DFT results

Compound; Symmetry; Case; Method; Result
Sn₂Ti₂S₇Se; -; freestanding sheet; PBE; density of states N(E) averaged over approximately EF ± 0.2 eV 0.156 states/eV per atom
Ca₄CI₄; I4/mmm; under 4.5 GPa; r2SCAN; volume 27.0 A^3/atom
Nb₃CP₂; R32; -; PET-OMat-S (machine-learned potential); "arithmetic mean of the Voigt and Reuss shear moduli 99.58 GPa; E_Hill 256.0 GPa; elastic modulus C11 286.9 GPa; elastic modulus C12 118.4 GPa; elastic modulus C13 157.3 GPa; elastic modulus C33 380.9 GPa"
AlNaSi; P4/nmm; -; r2SCAN; min. optical phonon freq. at Γ (imag. as negative) 107.7 cm⁻¹
RuZrSr₂O₆; P4/mbm; -; PBEsol; computed band gap 0.00 eV
ordered Ge₀.₃Si₀.₇; Imm2; (001)-plane biaxial strain: +1.6%; Tersoff (force field); volume 21.1 A^3/atom
VSi; Fm3̄m; -; SevenNet-0 (machine-learned potential); "elastic modulus C11 282.7 GPa; elastic modulus C12 48.03 GPa; elastic modulus C44 -27.19 GPa"
VTaO₅; Pmn2₁; in the TaNbO₅ lattice; PBEsol+U; CBM effective mass 3.30 mₑ
ordered Mg₀.₅Zn₀.₅S; Cm; -; r2SCAN; volume 21.1 A^3/atom
L12 Cu₃Au; -; uniaxial [001] strain of +1%; EAM (force field); "strain energy 0.370 meV per atom; uniaxial stress (+ tensile, − compressive) 0.915 GPa"
ordered IrGe₀.₅Si₀.₅; Pmn2₁; -; PBEsol; volume 14.7 A^3/atom
CaCuP; P63/mmc; +1.5% biaxial strain in the (0001) plane; PET-MAD-S 1.6 (machine-learned potential); volume 18.7 A^3/atom
Cu₂La; P6/mmm; under 1 GPa; WC; "density of states N(E) averaged over approximately EF ± 0.2 eV 0.614 states/eV per atom; average electron speed at the Fermi level 5.342 10⁵ m/s"
2H-WSe₂; P6₃/mmc; (0001)-plane biaxial strain: -4.5%; PBE+D3(BJ); "strain energy 65.39 meV per atom; mean biaxial stress (tension positive) -12.64 GPa"
LiSe₂NbO₇; Cmcm; -; vdW-DF-cx; directionally averaged hole effective mass (harmonic mean) 1.080 mₑ
Mo₃P; I4̄2m; uniaxial [001] strain of -0.75%; r2SCAN+D3(BJ)-ATM; density of states N(E) averaged over approximately EF ± 0.4 eV 0.646 states/eV per atom